Simulation summary

crystal & system & theory & shortest Al-Al distance within the cluster [Å] & shortest distance to a surface Te atom [Å] & net Bader charge on the cluster [e] & net Hirshfeld spin moment on the cluster [μB] & adhesion energy against the free cluster frozen in this shape (positive if bound) [eV] \\
\hline
2-atom aluminum nucleus on the surface of monolayer MoTe2 & lowest flat-lying form & r2SCAN+rVV10 & 2.77 & 2.85 & 1.00 & 0.6 & 1.59 \\